At the the Boltzmann equation for a metal (on r2SCAN's electron-phonon coupling, with PBEsol's spin-orbit correction) level, monoclinic Sc3Te2Se2 (No. 12) shows an electron λ_mfp (300 K, r2SCAN, any SOC correction applied) of 8.0 nm, a phonon-limited electrical resistivity at 300 K (r2SCAN, including any spin-orbit correction) of 39.72 μΩ-cm, a r2SCAN resistivity of a square wire of width 8 nm at 300 K, including any spin-orbit correction of 52.9 μΩ-cm, a Drude relaxation time at 300 K (r2SCAN, with any spin-orbit correction) of 15.0 fs, a ratio of the largest to the smallest principal resistivity of 1.80 and an electrical resistivity due to phonon scattering at 300 K along the least resistive direction of 30.85 μΩ-cm.

At the phonons alone in r2SCAN, at 300 K level, tetragonal Ni2B (No. 140) shows an electron λ_mfp (300 K, r2SCAN, any SOC correction applied) of 10.8 nm and a ρph(300 K) of 8.13 μΩ-cm. Experimentally, it has a resistivity of 14 μΩ cm (298 K).

According to the Boltzmann equation for a metal (on r2SCAN's electron-phonon coupling, with PBEsol's spin-orbit correction), orthorhombic Ta2Ti3B6 (No. 65) has an electron λ_mfp (300 K, r2SCAN, any SOC correction applied) of 12.6 nm, a phonon-limited electrical resistivity at 300 K (r2SCAN, including any spin-orbit correction) of 12.99 μΩ-cm, a r2SCAN resistivity of a square wire of width 8 nm at 300 K, including any spin-orbit correction of 16.6 μΩ-cm, a Drude relaxation time at 300 K (r2SCAN, with any spin-orbit correction) of 20.7 fs, a r2SCAN electrical resistivity anisotropy ratio (max/min, including any SOC correction) of 2.88 and a phonon-limited resistivity at 300 K along the most conductive direction (r2SCAN, with any spin-orbit correction) of 7.94 μΩ-cm.

According to the Boltzmann equation for a metal (on r2SCAN's electron-phonon coupling, with PBEsol's spin-orbit correction), CaLaSn2 (Amm2) has an electron λ_mfp (300 K, r2SCAN, any SOC correction applied) of 3.7 nm, a phonon-limited electrical resistivity at 300 K (r2SCAN, including any spin-orbit correction) of 90.61 μΩ-cm, a r2SCAN resistivity of a square wire of width 8 nm at 300 K, including any spin-orbit correction of 54.7 μΩ-cm, an electron mean free time in the Drude model at 300 K of 9.3 fs, a r2SCAN electrical resistivity anisotropy ratio (max/min, including any SOC correction) of 5.10 and a phonon-limited resistivity at 300 K along the most conductive direction (r2SCAN, with any spin-orbit correction) of 46.10 μΩ-cm.

At the phonons alone in r2SCAN, at 300 K level, rhombohedral Ti2CN (No. 166) shows an electron λ_mfp (300 K, r2SCAN, any SOC correction applied) of 7.0 nm and a ρph(300 K) of 12.98 μΩ-cm.

According to phonons alone in r2SCAN, at 300 K, monoclinic AlCdLa (No. 12) has an electron λ_mfp (300 K, r2SCAN, any SOC correction applied) of 6.3 nm and a phonon-limited electrical resistivity at 300 K (r2SCAN, including any spin-orbit correction) of 59.14 μΩ-cm.

At the phonons alone in r2SCAN, at 300 K level, KAg3Al2 (Cmcm) shows an electron λ_mfp (300 K, r2SCAN, any SOC correction applied) of 12.9 nm and a phonon-limited electrical resistivity at 300 K (r2SCAN, including any spin-orbit correction) of 29.74 μΩ-cm.

At the phonons alone in r2SCAN, at 300 K level, monoclinic YCa5O6 (No. 12) shows an electron λ_mfp (300 K, r2SCAN, any SOC correction applied) of 11.9 nm and a phonon-limited electrical resistivity at 300 K (r2SCAN, including any spin-orbit correction) of 22.46 μΩ-cm.

At the phonons alone in r2SCAN, at 300 K level, TmNi6Si4 (P-6m2) shows an electron λ_mfp (300 K, r2SCAN, any SOC correction applied) of 8.2 nm and a ρph(300 K) of 25.04 μΩ-cm.

According to the Boltzmann equation for a metal (on r2SCAN's electron-phonon coupling, with PBEsol's spin-orbit correction), cubic InHfCu2 (No. 225) has an electron λ_mfp (300 K, r2SCAN, any SOC correction applied) of 9.8 nm, a phonon-limited electrical resistivity at 300 K (r2SCAN, including any spin-orbit correction) of 13.01 μΩ-cm, a r2SCAN resistivity of a square wire of width 8 nm at 300 K, including any spin-orbit correction of 23.6 μΩ-cm, a Drude relaxation time at 300 K (r2SCAN, with any spin-orbit correction) of 12.1 fs, a r2SCAN electrical resistivity anisotropy ratio (max/min, including any SOC correction) of 1.00 and a phonon-limited resistivity at 300 K along the most conductive direction (r2SCAN, with any spin-orbit correction) of 13.01 μΩ-cm.

According to the Boltzmann equation for a metal (on r2SCAN's electron-phonon coupling, with PBEsol's spin-orbit correction), trigonal Hf3NaTe6 (No. 164) has an electron λ_mfp (300 K, r2SCAN, any SOC correction applied) of 3.0 nm, a phonon-limited electrical resistivity at 300 K (r2SCAN, including any spin-orbit correction) of 143.55 μΩ-cm, a r2SCAN resistivity of a square wire of width 8 nm at 300 K, including any spin-orbit correction of 115.8 μΩ-cm, a Drude relaxation time at 300 K (r2SCAN, with any spin-orbit correction) of 5.9 fs, a ratio of the largest to the smallest principal resistivity of 109.92 and an electrical resistivity due to phonon scattering at 300 K along the least resistive direction of 96.13 μΩ-cm.

According to phonons alone in r2SCAN, at 300 K, B31 RhSi has an electron λ_mfp (300 K, r2SCAN, any SOC correction applied) of 6.3 nm and a phonon-limited electrical resistivity at 300 K (r2SCAN, including any spin-orbit correction) of 50.50 μΩ-cm.

At the the Boltzmann equation for a metal (on r2SCAN's electron-phonon coupling, with PBEsol's spin-orbit correction) level, monoclinic Ta2Ti3C4 (No. 12) shows an electron λ_mfp (300 K, r2SCAN, any SOC correction applied) of 7.4 nm, a ρph(300 K) of 34.23 μΩ-cm, a r2SCAN resistivity of a square wire of width 8 nm at 300 K, including any spin-orbit correction of 42.1 μΩ-cm, a Drude relaxation time at 300 K (r2SCAN, with any spin-orbit correction) of 17.2 fs, a r2SCAN electrical resistivity anisotropy ratio (max/min, including any SOC correction) of 2.21 and a phonon-limited resistivity at 300 K along the most conductive direction (r2SCAN, with any spin-orbit correction) of 24.99 μΩ-cm.

According to phonons alone in r2SCAN, at 300 K, CaCu5-type Cu5Sr (No. 191) has an electron λ_mfp (300 K, r2SCAN, any SOC correction applied) of 12.2 nm and a phonon-limited electrical resistivity at 300 K (r2SCAN, including any spin-orbit correction) of 10.27 μΩ-cm.

At the phonons alone in r2SCAN, at 300 K level, orthorhombic In4PdCa (No. 63) shows an electron λ_mfp (300 K, r2SCAN, any SOC correction applied) of 10.6 nm and a ρph(300 K) of 15.88 μΩ-cm.

According to the Boltzmann equation for a metal (on r2SCAN's electron-phonon coupling, with PBEsol's spin-orbit correction), Hf2Ge (I4/mcm) has an electron λ_mfp (300 K, r2SCAN, any SOC correction applied) of 9.3 nm, a phonon-limited electrical resistivity at 300 K (r2SCAN, including any spin-orbit correction) of 24.00 μΩ-cm, a r2SCAN resistivity of a square wire of width 8 nm at 300 K, including any spin-orbit correction of 21.1 μΩ-cm, a Drude relaxation time at 300 K (r2SCAN, with any spin-orbit correction) of 14.6 fs, a r2SCAN electrical resistivity anisotropy ratio (max/min, including any SOC correction) of 2.57 and a phonon-limited resistivity at 300 K along the most conductive direction (r2SCAN, with any spin-orbit correction) of 14.22 μΩ-cm.